With r2SCAN, we obtain for the neutral Ga vacancy in CuGa₂O₁₀Se₃ in Pmna (4h site at (0, 0.51, 0.12), Ga-rich conditions) a defect formation energy without geometry optimisation of 9.58 eV and a net moment change of 0.9 Bohr magnetons.
With r2SCAN, we obtain for the neutral Se vacancy in Bi₂O₂Se in I4/mmm (selenium chemical potential at its upper limit) a defect formation energy without geometry optimisation of 2.27 eV and a net moment change of 0.0 Bohr magnetons.
Calculations on the neutral P vacancy in BaPTe₃ in P2₁/c (phosphorus chemical potential at its upper limit) with r2SCAN+rVV10 yield a defect formation energy without geometry optimisation of 3.74 eV and a net moment change of 1 Bohr magnetons.
Calculations on the neutral S vacancy in HfCr₃Cu₂S₈ in Pmna (4h site at (0, 0.49, 0.75), S-rich conditions) with r2SCAN yield a defect formation energy without geometry optimisation of 3.16 eV and a net moment change of 1.5 Bohr magnetons.